DFT (PBEsol) gives NaLaPb2O6 (space group P4/mmm) (remark: without LO-TO splitting) a highest zone-center phonon of 617 cm⁻¹.
GFN1-xTB (tight binding) gives inverse spinel MgGa2O4 (space group Imma) (+2.25% uniaxial strain along [001]) a volume of 10.7 Å³ per atom.
TPSS gives hexagonal actinium nitride AcN (space group P63mc) (+1.5% biaxial strain in the (0001) plane, other dimensions held) an energy relative to the unstrained cell of 6.409 meV/atom and a mean in-plane stress, positive in tension of 2.733 GPa.
DFT (PBEsol) predicts that trigonal lead germanide PbGe7 (space group P3m1) has a density of states within about 0.2 eV of the Fermi level of 0.153 states/eV per atom.
DFT (PBEsol) predicts that tetragonal intermetallic MnFeCo3Ni3 (space group P-4m2) (+3.6% biaxial strain in the (001) plane) has a strain normal to the (001) plane of -4.305 %.
DFT (PBEsol) gives monoclinic intermetallic CoFe (space group Cm) (+1.6% uniaxial strain along [100]) a longest distance from Fe to its first shell of neighbours of 2.440 Å and a mean transverse strain of -0.557 %.
SevenNet-0+D3(BJ) (machine-learned potential) predicts that rhombohedral gallium aluminum nitride GaAlN2 (space group R3m) (+0.75% uniaxial strain along [11-20]) has a volume of 11.0 Å³ per atom.
vdW-DF-cx gives rhombohedral NaLiTaNbO6 (space group R3) an electron effective mass of 1.06 electron masses.
DFT (PBEsol) predicts that SrNbO3 (space group Imma) has a formation energy of -2.95 eV per atom.
DFT (PBEsol) gives tetragonal magnesium cadmium telluride MgCdTe2 (space group P-4m2) (+2.4% uniaxial strain along [001], other dimensions held) a calculated band gap of 1.32 eV.
RPBE gives ZrWC (space group P3m1) (-2.25% biaxial strain in the (11-20) plane) a density of states within about 0.2 eV of the Fermi level of 0.550 states/eV per atom and a mean Fermi velocity of 2.315 10⁵ m/s.
DFT (r2SCAN) gives tetragonal yttrium lutetium aluminum oxide YLuAl2O6 (space group I-42m) a volume of 9.9 Å³ per atom.